Computed values

K2Lu2MnO5 (space group R3m) by r²SCAN -> D_calc 6.34 g/cc, ΔE vs. competing phases 4 meV/atom, cohesive energy per atom 5.57 eV atom⁻¹
FeVMoO7 (space group No. 9) by GGA-PBE -> D_calc 1.80 g/cc, ΔE vs. competing phases 75 meV/atom, cohesive energy per atom 5.71 eV atom⁻¹
SrPd3Ga2 (space group No. 191) by r²SCAN -> D_calc 8.19 g/cc, cohesive energy per atom 4.11 eV atom⁻¹, Fermi-level density of states 0.191 per eV per atom
rock salt SnSb (space group No. 225) by r2SCAN+rVV10 -> D_calc 6.99 g/cc, ΔE vs. competing phases 8 meV/atom, cohesive energy per atom 3.10 eV atom⁻¹, Fermi-level density of states 0.38 per eV per atom [expt.: density 6.94 g/cm³ (B1)]
KInSn2S6 (space group Cm) by r2SCAN+rVV10 -> D_calc 3.53 g/cc, ΔE vs. competing phases 1 meV/atom, cohesive energy per atom 3.69 eV atom⁻¹ [expt.: KInSn2S6 (trigonal): density 3.498 g/cm³ (calculated from X-ray cell)]
BiBr (space group No. 12) by vdW-DF-cx -> D_calc 7.07 g/cc, ΔE vs. competing phases 31 meV/atom
HgF4 (space group Cmce) by r²SCAN -> D_calc 6.01 g/cc, cohesive energy per atom 1.86 eV atom⁻¹
LiLuTi2O6 (space group R3) by r²SCAN -> D_calc 5.75 g/cc, cohesive energy per atom 6.53 eV atom⁻¹
CuAl2Se3Br (space group Cm) by r2SCAN+rVV10 -> D_calc 4.29 g/cc, ΔE vs. competing phases 25 meV/atom, cohesive energy per atom 3.91 eV atom⁻¹
KV3O6 (space group No. 2) by r2SCAN+U -> D_calc 3.34 g/cc
Pd3Pb2S2 (space group Imma) by r²SCAN -> D_calc 8.96 g/cc, ΔE vs. competing phases 32 meV/atom, cohesive energy per atom 3.87 eV atom⁻¹, Fermi-level density of states 0.19 per eV per atom [expt.: Pd3Pb2S2 (laflammeite, monoclinic): density 9.41 g/cm³ (natural mineral, calculated from X-ray cell)]
Cu3VTe4 (space group Fmm2) by r²SCAN -> D_calc 6.16 g/cc, ΔE vs. competing phases 70 meV/atom, cohesive energy per atom 3.41 eV atom⁻¹